Simulation summary

r2SCAN-L run on orthorhombic Li3Sc3Ag3Al2Ga in Imm2 finished: energy of mixing ΔE_mix (reference states: LiScAgAl and LiScAgGa, both in space group F-43m) = -0.373 meV atom⁻¹